* AgInS2 in Pna21: derived from AMSET without the carriers' screening of phonons (r²SCAN's bands fitted to HSE06's, with spin-orbit coupling), and from the phonons' Boltzmann equation (r²SCAN) figure of merit zT at 600 K and optimal hole doping, with κ_l scaled from its 300 K value 0.758
* rhombohedral Zn₄SeS₃ in R3m, no. 160: derived from AMSET without the carriers' screening of phonons (r²SCAN's bands fitted to HSE06's, with spin-orbit coupling), and from the phonons' Boltzmann equation (r²SCAN+rVV10) figure of merit zT at 600 K and optimal hole doping, with κ_l scaled from its 300 K value 0.023